First-principles data

crystal; symmetry; case; method; remark; result; experiment
Sc5P4O; #79; lanthanum substitutional on scandium (13-fold site), 1/15 substitution; DFT-PBEsol; -; density of states within about 0.4 eV of the Fermi energy 0.221 states/eV per atom; -
As2O3; -; neutral oxygen monovacancy (site 2 of 3) in a sheet, 20-atom host supercell; DFT-HSE06; -; "thickness excluding van der Waals radii 2.138 angstrom; mean outward NN displacement Δr around the defect -0.231 angstrom; maximum host-atom displacement 0.849 angstrom"; -
Pd; #225; (111) facet, 4.5 Å thick film; DFT-r2SCAN; -; surface energy 1.54 J m-2; Pd (fcc, Fm-3m): mean surface energy 2.1 J/m²
Ni3AgCu4; #25; indium substitutional on silver, 1/4 substitution; DFT-r2SCAN; doubtful; M_tot per cell 3.772 μB; -
Ti2NbSb; #123; -; TM; -; calculated Eg 0.00 eV; -
Ti3IrO; Cmcm; (110) surface, 11.4 Å film; BLYP; doubtful: the cells may differ in a second way, such as a distortion that only some of them made, so their differences needn't come from the stated change; E_vac − EF 2.45 eV; -
Ga2SSe2; #8; -; DFT-r2SCAN; -; hole effective mass (harmonic mean over directions) 0.818 m_0; -
BaMgAsH; #129; (101) facet, 11.9 Å thick film; BEEF-vdW; -; electron affinity χ 3.39 eV; -
SnSiGe2; Amm2; neutral Ge-on-Sn antisite (next to 4 Ge), 32-atom cell, from the pure elements; DFT (LDA); doubtful: it includes the strain energy of another functional's geometry; defect formation energy 0.14 eV; -
In6P4AsSb; P3m1; Ge substituting for As, 1 in 4; mBEEF; doubtful: it includes the strain energy of another functional's geometry; energy of substitution 1.06 eV; -
chalcopyrite CdGeAs2; I-42d; -; DFT-PBEsol; -; "G_VRH 28.99 GPa; Hill-averaged Young's modulus 75.23 GPa; elastic stiffness constant C11 90.23 GPa; elastic stiffness constant C12 48.63 GPa; elastic stiffness constant C13 49.46 GPa; elastic stiffness constant C33 81.86 GPa"; shear modulus 28 GPa, Young's modulus 74 GPa, C11 98 GPa (single crystal), C12 59.6 GPa (tetragonal, single crystal, 298 K), C13 59.7 GPa (chalcopyrite, single crystal, 290 K, ultrasonic wave velocity), C33 83.4 GPa (tetragonal, single crystal, 298 K)
Co3Pt4Ni; #139; (100) facet, 9.4 Å thick film; DFT-HSE06; doubtful: it includes the strain energy of another functional's geometry; surface energy 1.74 J m-2; -
BaSrIr2O6; #156; -; rVV10; -; density of states within about 0.4 eV of the Fermi energy 0.481 states/eV per atom; -
AuCu5; #189; (10-10) facet, 15.6 Å thick film; HSEsol; -; E_vac − EF 4.39 eV; -
AgCu2O4; C2/c; -; AM05; -; density of states within about 0.4 eV of the Fermi energy 0.435 states/eV per atom; -
Ba3Mg2Zn; #123; -; HSEsol; -; calculated Eg 0.00 eV; -
Nb2FeNiSn2; #122; -; DFT-r2SCAN; -; E_form -0.23 eV atom⁻¹; -
Zr7ScPb8; #8; -; PET-OMAD-S (machine-learned potential); -; bulk modulus 87 GPa; -
BaYZn2Ge2; P-3m1; (11-20) surface, 8.5 Å film; rev-vdW-DF2; -; density of states within about 0.2 eV of the Fermi energy 0.674 states/eV per atom; -
Y2Zn2In; #127; neutral carbon interstitial defect, 30-site supercell, all Δμ = 0 relative to the elemental phases; DFT-PBEsol; -; defect formation energy 0.96 eV; -
Y2SSe2; #63; -; DFT-HSE06; -; "calculated largest energy gap near the Fermi level 1.304 eV; calculated HOMO-LUMO energy gap ΔEHL 1.304 eV"; -
CaZnGe; P-62m; (10-10) surface, 6.0 Å film; DFT-HSE06; -; E_vac − EF 3.08 eV; -
Sc4SbTe4; C2/m; neutral Te vacancy (5-fold site), 27-atom cell, from the pure elements; DFT-r2SCAN; -; defect formation energy 3.91 eV; -
YRhPtSi2; #129; neutral yttrium monovacancy, 40-site supercell, all Δμ = 0 relative to the elemental phases; DFT-HSE06; doubtful: it includes the strain energy of another functional's geometry; defect formation energy 4.63 eV; -
ordered AlAs0.5Sb0.5; #8; tellurium substitutional on antimony (site 2 of 3), 1/8 substitution; MS-PBEl; doubtful; density of states within about 0.4 eV of the Fermi energy 0.268 states/eV per atom; -
Ti2TaRuAl4; #25; neutral antisite titanium on the tantalum sublattice, 32-atom host supercell; DFT-PBEsol; -; density of states within about 0.4 eV of the Fermi energy 0.697 states/eV per atom; -
LuB12; Fm-3m; (001) surface, 11.1 Å film; DFT-PBEsol; -; density of states within about 0.2 eV of the Fermi energy 0.169 states/eV per atom; -
Fe4Pt3Pd2; #12; (100) facet, 8.0 Å thick film; HSE12s; doubtful: it includes the strain energy of another functional's geometry; surface energy 1.64 J m-2; -
Mg2C3; #12; silver substitutional on magnesium, 1/24 substitution; DFT (LDA); -; "calculated largest energy gap near the Fermi level 1.208 eV; calculated HOMO-LUMO energy gap ΔEHL 0.000 eV"; -
Sn3GeSSe7; #8; isolated sheet, N = 2 layers; r2SCAN+D3(BJ); -; hole effective mass (harmonic mean over directions) 0.327 m_0; -
Pd8Bi3P; #8; -; DFT-r2SCAN; -; "average distance from P to its 6 nearest neighbors 2.461 angstrom; average distance from Bi to its 6 nearest neighbors 2.797 angstrom"; -
W4CoCuAl10; #47; -; DFT-PBEsol; -; "lattice parameter along the a axis 3.751 angstrom; lattice parameter b 7.477 angstrom; c 8.189 angstrom"; -